Calculated properties

Within r2SCAN, SrLaAgS3 (space group Pnma) is found to have a calculated E_g (direct) of 2.06 eV.

Tl2Ni3PtSe6 (space group P-3m1) was studied in r2SCAN, where its d_NN(Ni–Se) equals 2.34 Å, its d_NN(Pt–Se) equals 2.51 Å and its d_NN(Tl–Ni) equals 2.90 Å.

Within r2SCAN, Y5Pt2Bi (space group I4/mcm) is found to have an avg. Bader charge (Y) of 1.48 e, an avg. Bader charge (Pt) of -2.57 e and an avg. Bader charge (Bi) of -2.09 e.

Within r2SCAN+rVV10, CsRb3Au6S5 (space group P31m) is found to have an effective mass of electrons of 0.62 mₑ.

Within r2SCAN, Zn5Ga2Al12 (space group Immm) is found to have a reflectance at 450 nm of 87 %, a reflectance at 550 nm of 84 %, a reflectance at 633 nm of 78 % and a reflectance at 650 nm of 77 %.

Within r2SCAN+U+rVV10, VF4 (space group Cmmm) is found to have a B/G ratio of 1.89, a longitudinal acoustic velocity of 3.73 km s⁻¹, a speed of sound (transverse waves) of 2.07 km s⁻¹, a mean acoustic wave velocity of 2.31 km s⁻¹, a θ_D of 298 K and a theoretical minimum κ_L of 0.82 W m⁻¹ K⁻¹.

Ti2Mn4Zn3C3 (space group C2/c) was studied in r2SCAN, where its net magnetic moment μ equals 0.00 Bohr magnetons per atom.

CeAg2HgCl8 (space group P2/m) was studied in r2SCAN+rVV10, where its centroid of the occupied Hg 5d PDOS (E_VBM = 0) equals -5.89 eV, its number of 3p electrons per chlorine atom in filled states equals 5.4 and its centroid of the occupied Cl 3p PDOS (E_VBM = 0) equals -2.48 eV.

BaSrCdSb2 (space group Cmc21) was studied in r2SCAN+rVV10, where its compression modulus equals 35 GPa.

La5Cu4P4O4Cl2 (space group I4/mmm) was studied in r2SCAN, where its mean atomic volume equals 17.8 A^3/atom.

Fe2RhPt (space group Cmmm) was studied in r2SCAN (remark: metallic, and in good metals electrons carry most of the heat), where its B/G ratio equals 2.25, its longitudinal acoustic velocity equals 5.22 km s⁻¹, its speed of sound (transverse waves) equals 2.76 km s⁻¹, its mean acoustic wave velocity equals 3.09 km s⁻¹, its θ_D equals 386 K and its theoretical minimum κ_L equals 1.1 W m⁻¹ K⁻¹.

Within r2SCAN+SOC, ordered Cs1.5Rb0.5Po (space group P-4m2) is found to have a r2SCAN-calculated gap including spin-orbit effects of 1.29 eV.

NbS2 (space group Cmcm) was studied in r2SCAN+rVV10, where its main component V_zz of the EFG tensor at Nb equals -7.88 ×10²¹ V/m², its EFG asymmetry (Nb) equals 0.10, its Nb quadrupolar coupling magnitude equals 61.0 MHz, its highest nuclear quadrupole resonance frequency of niobium equals 10.2 MHz, its main component V_zz of the EFG tensor at S equals -3.60 ×10²¹ V/m² and its EFG asymmetry (S) equals 0.02.

Sc4Ir2PtZn (space group R-3m) was studied in r2SCAN (remark: metallic, and in good metals electrons carry most of the heat), where its B/G ratio equals 2.49, its longitudinal acoustic velocity equals 4.74 km s⁻¹, its speed of sound (transverse waves) equals 2.42 km s⁻¹, its mean acoustic wave velocity equals 2.71 km s⁻¹, its θ_D equals 313 K and its theoretical minimum κ_L equals 0.80 W m⁻¹ K⁻¹.

Within r2SCAN+rVV10, YIrBi (space group F-43m) is found to have a reflectance dip wavelength of 520 nm and a reflectivity at the dip of 34 %.

Within r2SCAN+U, KFeCl2F (space group P4/mmm) is found to have a main component V_zz of the EFG tensor at K of 0.17 ×10²¹ V/m², an EFG asymmetry (K) of 0.00, a K quadrupolar coupling magnitude of 0.248 MHz, a highest nuclear quadrupole resonance frequency of potassium of 0.124 MHz, a main component V_zz of the EFG tensor at Fe of 14.2 ×10²¹ V/m² and an EFG asymmetry (Fe) of 0.00.

Within HSE06, TlVCl2F (space group P4/mmm) is found to have a calculated band gap of 2.46 eV.

Within r2SCAN, AgV2O6 (space group C2/c) is found to have a ΔE_f of -1.94 eV per atom.

Within HSE06, Co2PtTe4 (space group Fd-3m) is found to have a calculated E_g^SOC of 0.00 eV.

Within r2SCAN+rVV10, C5H9N2O8Tb (space group C2221) is found to have an electron effective mass along [001] of 3.1 mₑ and a m_e* along a of 7.3 mₑ.

TbNiGa4 (space group Cmcm) was studied in r2SCAN, where its elastic constant C11 equals 176 GPa, its elastic constant C12 equals 51.8 GPa, its elastic constant C13 equals 80.8 GPa, its elastic constant C22 equals 181 GPa, its elastic constant C23 equals 57.5 GPa and its elastic constant C33 equals 153 GPa.

Within r2SCAN+rVV10, SrSnSb (space group P4/nmm) is found to have an imaginary part of the interband dielectric function at 3 eV of 9.7 and an imaginary part of the interband dielectric function at 5 eV of 6.3.

SrRu2Ge2 (space group I4/mmm) was studied in r2SCAN, where its compression modulus equals 83 GPa.

Y3Ni4Ga4 (space group I-43m) was studied in r2SCAN, where its d_NN(Ni–Ga) equals 2.27 Å and its d_NN(Y–Ga) equals 2.99 Å.